First-principles data

Ba2FeScO5 (Cmc21) was studied in r2SCAN+U, where its theoretical least direct gap slope with log volume equals 0.71 eV, its log moment slope with log volume equals 0.05 and its hydrostatic bulk modulus equals 85.3 GPa. BaPtPuS3 (Cmcm) was studied in HSE, where its theoretical band gap equals 0.50 eV. CaSF (Cmce) was studied in r²SCAN, where its bulk over shear modulus equals 1.93, its longitudinal sound speed equals 6.37 km/s, its transverse sound speed equals 3.53 km/s, its mean sound speed equals 3.93 km/s, its Debye temperature equals 453 K and its minimum lattice thermal conductivity equals 1.1 W/(m K). Within HSE, CH3ClN4O4 (P21/c) is found to have a theoretical band gap of 6.23 eV.